CSiTi2 (P4/mmm) (+0.5% uniaxial strain along [100]) was studied in AM05, where its near-Fermi-level density of states (DOS, window half-width ≈ 0.2 eV) equals 0.221 states/eV per atom and its avg. Fermi velocity v_F equals 3.277 10⁵ m/s.
Within r²SCAN-L, NbRh2Ti5 (P-4m2) is found to have a volume per atom of 16.0 Å^3/atom.
Within HSE06, ordered La3GeSe0.5S1.5 (C2) is found to have a formation energy of -1.94 eV/atom.
Within PBEsol, AuGeLi2 (F-43m) is found to have a near-Fermi-level density of states (DOS, window half-width ≈ 0.2 eV) of 0.256 states/eV per atom, an avg. Fermi velocity v_F of 9.755 10⁵ m/s, a direction-averaged ω_p of 6.784 eV and a direction-averaged ρλ of 10.89 10⁻¹⁶ Ω m².
Ti3AlC (Pm-3m) (-1.2% biaxial strain in the (001) plane) was studied in TPSS, where its volume per atom equals 14.2 Å^3/atom.
Within PET-OMAD-S (machine-learned potential), ordered Na0.5K0.5CdAs (P4mm) is found to have a VRH shear modulus G of 14.53 GPa, a VRH-averaged elastic modulus E of 37.09 GPa, a stiffness matrix element C11 of 64.50 GPa, a stiffness matrix element C12 of 13.92 GPa, a stiffness matrix element C13 of 16.91 GPa and a stiffness matrix element C33 of 34.14 GPa.
Within r2SCAN, Li2InGaSe4 (I-4) (+2% uniaxial strain along [001]) is found to have a cell parameter a of 5.880 angstrom, a c lattice constant of 11.52 angstrom, a crystal density of 4.288 g/cm3, an average distance from each atom to its closest neighbor of 2.475 angstrom, a shortest Li–X distance (X in the first shell) of 2.537 angstrom and a maximum first-shell Li–neighbour separation r_max of 2.566 angstrom.
Within SevenNet-l3i5 (machine-learned potential), caesium bifluoride (R-3m) is found to have a volume per atom of 23.3 Å^3/atom.